Calculated properties

At the RPBE on r2SCAN geometries level, Cu on Si's site in Ni3Si in Pm-3m (remark: not checked against measurements) shows a heat of solution of copper (references: bulk Cu and bulk Si) of 2.12 eV. At the r2SCAN level, B on Si's site next to Si on Hf's site in HfSiO4 in I41/amd (charge -2, Cs symmetry, local vibrational mode: the 3rd highest of 3, in a phonon gap) shows a fraction of the mode's kinetic energy localized on the defect's B atom of 0.44, a proportion of the vibrational mode's kinetic energy carried by an O neighbour 1.55 Å away from the B of the defect (greater share of 2 such neighbours) of 0.13, a mode kinetic energy fraction on O at 1.55 Å from the defect B atom (lower value of 2 such neighbors) of 0.13, a kinetic energy distribution (KED) fraction for one silicon atom in the vicinity of the defect of 0.08, a proportion of the vibrational mode's kinetic energy carried by an O neighbour 1.46 Å away from the B of the defect (greater share of 2 such neighbours) of 0.03 and a mode kinetic energy fraction on O at 1.46 Å from the defect B atom (lower value of 2 such neighbors) of 0.03. According to ωB97X-D3(BJ), the transition state for the gas-phase abstraction reaction Ti(CH3)Cl3 + CH3 → Ti(CH3)Cl2 + CH3Cl (via the spin-doublet route) has a Ti···Cl separation in the bond undergoing cleavage of 2.20 Å, a bond order (Mayer) of the Ti–Cl bond undergoing cleavage of 0.98, a forming C–Cl bond length of 2.27 Å and a Mayer bond order of the forming C-Cl bond of 0.37. According to HSE06 on r2SCAN geometries, an O atom (bonded to 3 In and 1 Ga; 3.45 Å from the defect) at an O vacancy with one H 2.6 Å away (charge -1; as H on metal; the missing O was bonded to 2 In and 2 Zn; the metals nearest to the vacant site are Zn at 1.6 Å, In at 1.9 Å, In at 2.1 Å, Zn at 2.5 Å and Zn at 3.5 Å) in amorphous 2:1:1 indium-gallium-zinc oxide (remark: such values missed their lab check; a learned potential made the glass; metals trap two of the electrons, and in HSE06 such forms are almost never as stable as charge +1) has a ¹⁷O quadrupolar coupling constant C_Q of -3.90 MHz. According to LDA, rutile-structured TiO2 with Ti-site co-substitution of 1 Pb and 2 Ta per 16-f.u. supercell (energetically most favorable arrangement found, no external stress, P1 space group, axes of the rutile parent cell with a ≤ b, single-domain fixed-cell response at 0 K) (remark: the same calculation in r2SCAN+rVV10 missed its lab check; the rutile cell can't hold a distortion that may lower it; the cell is polar, so this may be a frozen ferroelectric's response; the gap is narrow, which makes responses unsure; undoped rutile TiO2 comes out much too soft) has a minimum principal static relative permittivity of 185, a principal static dielectric constant ε2 (ε1 ≤ ε2 ≤ ε3) of 376 and a largest eigenvalue of the static dielectric tensor of 467. According to r2SCAN, the Sc-decorated Σ19 (116)/[1-10] STGB in BCC Mo (GB solute coverage = 1.63 atoms nm⁻²) (remark: this method missed its lab check) has a segregation energy at the most stable site, relative to the most stable site in bulk Mo (negative = bound) of -1.27 eV. At the PBEsol ΔSCF on HSE06 geometries level, an O atom (bonded to 4 Al at 1.87 to 2.25 Å; 2.5 Å into the amorphous Al2O3 from the interface) in a stack of amorphous InGa3Zn2O8 with an amorphous Al2O3 overlayer (remark: atoms' shifts narrowly missed their lab check; one small model of the interface) shows a ΔEB(O 1s) referenced to the average line position inside the a-Al2O3 layer of 0.91 eV, an initial-state (IS) term of the O 1s core-level shift (CLS) with the mean line inside the amorphous Al2O3 taken as zero of 1.19 eV and a final-state contribution to the O 1s core-level shift relative to the mean line inside the amorphous Al2O3 of -0.28 eV. At the dielectric-dependent r2SCAN hybrid on r2SCAN geometries level, H interstitial at the Sb-core 30° Shockley partial dislocation in GaSb (gallium antimonide) in F-43m, No. 216 (Burgers vector 1/6⟨112⟩, line along ⟨110⟩, glide plane (111), core structure: glide set, with its core atoms paired along the line, one defect per 17.3 Å of line) (remark: the same calculation in r2SCAN missed its lab check in Si; includes the potential of a charged line, which depends on the cell; an electronic state is unsure) shows a segregation energy from the bulk (charge state +1) to the dislocation core (charge state -1), Fermi level at mid-gap, sign chosen so that positive means attraction of 0.99 eV. At the r2SCAN level, a Zn atom (bonded to 3 O; to 4 O without the defect; 2.71 Å from the defect) at an O vacancy (charge 0; the missing O was bonded to 1 In and 3 Zn; nearest metals Zn at 1.7 Å, In at 2.4 Å, Zn at 2.4 Å, Zn at 2.7 Å and Zn at 3.0 Å) in amorphous In-Zn-O with In:Zn = 1:2 (remark: not checked against measurements; a learned potential made the glass; with the core hole its sign may differ) shows a Zn 1s BE shift (initial state only) vs. mean Zn BE of the defect-free film of 0.73 eV and a Zn 1s BE shift (initial state only, same atom, defective minus pristine) of 0.62 eV. According to ωB97M-V//r2SCAN+rVV10, the etch step SOCl2(g) → Cl (on 1 Zn) + SOCl (on 1 S) (SOCl2 breaking its S-Cl bond) on bare cubic zinc-blende ZnS(110) (in-plane supercell area: 1.22 nm2) (remark: not checked against measurements) has a reactant adsorption energy before reaction (negative means binding) of -0.72 eV and a reaction energy from the separated reactants to the product of -0.44 eV. At the r2SCAN level, antipolar orthorhombic (Pbca) ZrO2 with Sc on 6.25% of the cation sites and Cl on 3.12% of the anion sites (stress-free, one quasi-random Zr30Sc2O62Cl2 cell) (remark: not checked against measurements) shows an E − E_Pca2_1 of -13.3 meV per formula unit. At the r2SCAN level, one impact of a neutral 50 eV Ar atom on bare Ge(100), with buckled dimers (p(2×2)) (incident along the normal, aimed at a point 0.1 Å from the highest Ge atom, on a line that passes 0.10 Å from Ge at the top and 1.87 Å from Ge 1.6 Å below the top, slab at 0 K, at the moment of the greatest force on the projectile) (remark: not checked against measurements; one trajectory, not a mean) shows a potential energy U, with U = 0 for the slab at rest and the projectile infinitely far away of 31.29 eV. At the r2SCAN level, a Zn atom (bonded to 4 O; to 5 O without the defect; 2.79 Å from the defect) at an O vacancy (charge 0; the missing O was bonded to 2 Ga and 2 Zn; nearest metals Ga at 1.5 Å, Ga at 1.6 Å, Zn at 2.5 Å, Zn at 2.8 Å and Zn at 3.3 Å) in amorphous 1:1:4 indium-gallium-zinc oxide (remark: such values missed their lab check; a learned potential made the glass; includes a lasting rearrangement of the glass) shows a C_Q(⁶⁷Zn) of 22.1 MHz and an asymmetry parameter of the nuclear quadrupole interaction of 0.67. At the HSE06 on r2SCAN geometries level, an O atom (bonded to 4 In; 3.52 Å from the defect) at an O vacancy (charge 0; the missing O was bonded to 4 In; nearest metals In at 1.8 Å, In at 1.9 Å, In at 2.2 Å, In at 2.9 Å and In at 3.5 Å) in In2O3 in the amorphous state (remark: such values missed their lab check; a learned potential made the glass; it may ionize in a larger cell) shows a ¹⁷O quadrupolar coupling constant C_Q of 3.03 MHz. According to r2SCAN, Sb_{Hf} in ordered Hf0.5Zr0.5O2 in Pc, No. 7 (spin state with total moment 1 μB for defect charge 0 and 0 μB for defect charge -1) (remark: one charge is never the lowest (negative U); the host also self-traps holes; such values missed their lab check) has an emission linewidth at 0 K for hole capture by the -1 charge state of 0.52 eV. According to harmonic transition-state theory on rev-vdW-DF2, Al(CH3)3F* + RuF4* → Al(CH3)2F* + Ru(CH3)F4* on RuAl(110) (Al/Ru termination) (remark: this method missed its lab check on barriers; a bond is so stretched that an adsorbate may be little more than its pieces; the path may not begin at the reactant's pose; further bonds break past the saddle) has a 200 °C forward rate constant per site at unit coverages, log10(k/s⁻¹) of 2.2, a 300 °C forward rate constant per site at unit coverages, log10(k/s⁻¹) of 4.1 and a 400 °C forward rate constant per site at unit coverages, log10(k/s⁻¹) of 5.5.